compound & case & method & remark & result \\
\hline
H-covered Si(110) & reaction BCl3(g) + H* → BCl2* + HCl(g) (exchange with a surface group; the two bonds swap partners) at a surface Si atom, 1.25 nm² cell & ωB97M-V//r2SCAN+rVV10 with a CCSD(T) cluster correction & not checked against measurements & activation barrier (from the adsorbed state) 2.21 eV; transition-state energy (relative to the separated reactants) 1.89 eV; reverse barrier (from the adsorbed products) 1.30 eV; overall barrier (largest rise from any state to a later one, desorption included) 2.21 eV \\
amorphous SiO2 surface with 1.4 free OH/nm² & etch step (*O)3Si(OH) + HF(g) + H2O(g) → (*O)2SiF(OH) + *OH + H2O(g) (HF breaking the Si-O back bond, with H2O as the proton's relay), initial d(Si-O) = 1.62, 1.63, 1.65, 1.66 Å at the reacting Si, 1.66 Å bond broken, cell area 1.45 nm² & RPBE//r2SCAN+rVV10 & r2SCAN+rVV10 missed its lab check on barriers; a lower adsorbed state, with the proton already passed, may exist; one patch of a glass that a learned potential made; one site of one small amorphous model; the surface is metastable, as it has a lower form & activation barrier (from the adsorbed state) 0.96 eV \\